Compound; Symmetry; System; Method; Mean density of states in a window of roughly ±0.4 eV centred on EF [states/eV per atom]
Al3Ti2Hf2; Cmmm, No. 65; neutral Al antisite on the Ti site, 28 atoms/cell; PBEsol; 0.632